Simulation summary

Q: What does r2SCAN give for InZr2(PO4)3 (R-3c)?
A: The Bader volume averaged over In sites is 30.5 Å^3, the Bader volume averaged over Zr sites is 10.0 Å^3, the Bader volume averaged over P sites is 2.8 Å^3 and the Bader volume averaged over O sites is 16.9 Å^3.

Task: estimate the r2SCAN result for IrRhSc$_{4}$ (C2/c).
Answer: Bader volume averaged over Sc sites 13.6 Å^3, Bader volume averaged over Rh sites 29.0 Å^3 and Bader volume averaged over Ir sites 39.6 Å^3

Task: estimate the r²SCAN+U result for LaCrUO6 (#163).
Answer: Bader volume averaged over La sites 19.4 Å^3, Bader volume averaged over Cr sites 7.8 Å^3, Bader volume averaged over U sites 14.3 Å^3 and Bader volume averaged over O sites 14.7 Å^3

Q: What does r²SCAN+rVV10 give for AgBa$_{4}$Te$_{3}$ (Pmmm)?
A: The Bader volume averaged over Ag sites is 49.0 Å^3, the Bader volume averaged over Ba sites is 30.7 Å^3 and the Bader volume averaged over Te sites is 55.8 Å^3.

Task: estimate the r²SCAN+rVV10 result for Tl2AgHg2Br8 (C2/m).
Answer: Bader volume averaged over Tl sites 30.2 Å^3, Bader volume averaged over Ag sites 18.8 Å^3, Bader volume averaged over Hg sites 24.0 Å^3 and Bader volume averaged over Br sites 33.1 Å^3

Q: What does r2SCAN give for Au$_{14}$PdPt (Amm2)?
A: The Bader volume averaged over Pd sites is 15.4 Å^3, the Bader volume averaged over Pt sites is 17.6 Å^3 and the Bader volume averaged over Au sites is 17.3 Å^3.

Q: What does r²SCAN+rVV10 give for Br$_{6}$Li$_{2}$NaSb (R3)?
A: The Bader volume averaged over Na sites is 9.6 Å^3, the Bader volume averaged over Li sites is 3.9 Å^3, the Bader volume averaged over Sb sites is 20.8 Å^3 and the Bader volume averaged over Br sites is 38.4 Å^3.

Task: estimate the r²SCAN+rVV10 result for I$_{4}$KTlZn (P2$_{1}$/m).
Answer: Bader volume averaged over K sites 22.8 Å^3, Bader volume averaged over Tl sites 33.4 Å^3, Bader volume averaged over Zn sites 15.2 Å^3 and Bader volume averaged over I sites 50.7 Å^3